the Cu(111)/Si-terminated 3C-SiC(111) coincidence interface containing C (A = 0.72 nm² per solute, coincidence lattice of 13:9 surface meshes, azimuthal rotation 13.9°, SiC strained by -1.4% and -1.4%) was studied in r2SCAN (remark: not checked against measurements; an idealized interface, with no sites tried inside the SiC), where its lowest segregation energy, referenced to an interstitial site in bulk Cu (negative values favour segregation) equals -0.48 eV. Within r2SCAN, O at the coincidence interface of Cu(111) with W(110) (most stable interstitial site, one solute atom per 1.11 nm², matched at 10:8 surface cells, rotated by 5.3°, W strained by -0.3% and -2.3%) (remark: not checked against measurements; an idealized interface, with no sites tried inside the W) is found to have an energy of the segregated solute minus that of the solute on an interstitial site in bulk Cu of -1.28 eV. N at the coincidence interface of Cu(111) with Mo(110) (most stable interstitial site, one solute atom per 1.11 nm², matched at 10:8 surface cells, rotated by 5.3°, Mo strained by 0.3% and -1.7%) was studied in r2SCAN (remark: not checked against measurements; an idealized interface, with no sites tried inside the Mo), where its energy of the segregated solute minus that of the solute on an interstitial site in bulk Cu equals -2.25 eV.